DFT results

[DD-PBE0 on HSE06 geometries] β-gallium oxide (C2/m, #12), F_O–Fe_Ga center, charge +1, spin 5/2, on the O site with 3 Ga at a mean 1.91 Å and the Ga site with 6 O at a mean 2.00 Å, about C1 symmetry, nucleus: O with 3 Ga at 1.87 to 2.14 Å and 1 Fe at 2.02 Å, 2.02 Å from the atom with the most spin: ¹⁷O Fermi contact term = -10.2 MHz, axial component of the ¹⁷O hyperfine tensor, (A∥ − A_iso)/2 = -2.83 MHz, C_Q(¹⁷O) = -2.54 MHz, Voronoi spin population of the atom = 0.094 electrons
[r2SCAN on HSE06 geometries] monoclinic zirconia (P2_1/c, #14), Ta_Zr–H_i center, charge +1, spin 1/2, about C1 symmetry, nucleus: O with 1 H at 1.92 Å, 1 Ta at 2.06 Å and 2 Zr at 2.10 to 2.17 Å, 2.06 Å from the atom with the most spin (remark: this charge is never the stable one; in a test radical the isotropic part was over 25% off the all-electron value): ¹⁷O Fermi contact term = 0.23 MHz, axial component of the ¹⁷O hyperfine tensor, (A∥ − A_iso)/2 = -2.62 MHz
[r2SCAN on HSE06 geometries] wurtzite zinc oxide (P6_3mc, #186), point defect Mo_Zn, charge +2, spin 1, about C3v symmetry, nucleus: O with 1 Mo at 1.91 Å and 3 Zn at 2.05 to 2.13 Å, 1.91 Å from the atom with the most spin, mean of 3 alike (remark: in a test radical the isotropic part was over 25% off the all-electron value): ¹⁷O Fermi contact term = -3.11 MHz, axial component of the ¹⁷O hyperfine tensor, (A∥ − A_iso)/2 = -5.26 MHz
[DD-PBE0 on HSE06 geometries] periclase (magnesium oxide), point defect Co_Mg, charge 0, spin 3/2, about D2h symmetry, nucleus: O with 5 Mg at 2.09 to 2.10 Å and 1 Co at 2.12 Å, 2.12 Å from the atom with the most spin, mean of 2 alike: ¹⁷O Fermi contact term = -11.0 MHz, axial component of the ¹⁷O hyperfine tensor, (A∥ − A_iso)/2 = -2.36 MHz, C_Q(¹⁷O) = -1.04 MHz, Voronoi spin population of the atom = 0.042 electrons
[DD-PBE0 on HSE06 geometries] HfSiO4 (I41/amd), P on Si's site next to Si on Hf's site, charge 0, spin 1/2, about C1 symmetry, nucleus: O with 2 Si at 1.66 to 1.77 Å and 1 Hf at 2.29 Å, 1.77 Å from the atom with the most spin: ¹⁷O Fermi contact term = -82.7 MHz, axial component of the ¹⁷O hyperfine tensor, (A∥ − A_iso)/2 = -8.37 MHz, C_Q(¹⁷O) = -5.06 MHz, Voronoi spin population of the atom = 0.054 electrons
[PBEsol on HSE06 geometries] α-quartz SiO2 (P3221), Tc on Si's site, charge -1, spin 2, about C2 symmetry, nucleus: O with 1 Si at 1.58 Å and 1 Tc at 1.96 Å, 1.96 Å from the atom with the most spin, mean of 2 alike: ¹⁷O Fermi contact term = -6.22 MHz, axial component of the ¹⁷O hyperfine tensor, (A∥ − A_iso)/2 = -2.35 MHz, C_Q(¹⁷O) = -3.39 MHz, Voronoi spin population of the atom = 0.185 electrons
[PBEsol on HSE06 geometries] bixbyite indium oxide, F_O–Zn_In center, charge +1, spin 1/2, on the In site with 6 O at a mean 2.19 Å, about C1 symmetry, nucleus: O with 1 Zn at 2.05 Å and 3 In at 2.24 to 2.39 Å, 2.57 Å from the atom with the most spin: ¹⁷O Fermi contact term = -25.9 MHz, axial component of the ¹⁷O hyperfine tensor, (A∥ − A_iso)/2 = -46.1 MHz, C_Q(¹⁷O) = -5.68 MHz, Voronoi spin population of the atom = 0.303 electrons
[PBEsol on HSE06 geometries] alpha-Al2O3 (R-3c), Zr on Al's site next to Zr on Al's site, charge +1, spin 1/2, about D3 symmetry, nucleus: O with 4 Al at 1.81 to 1.98 Å, 4.49 Å from the atom with the most spin, mean of 6 alike: ¹⁷O Fermi contact term = -1.02 MHz, axial component of the ¹⁷O hyperfine tensor, (A∥ − A_iso)/2 = -0.26 MHz, C_Q(¹⁷O) = 2.40 MHz, Voronoi spin population of the atom = 0.001 electrons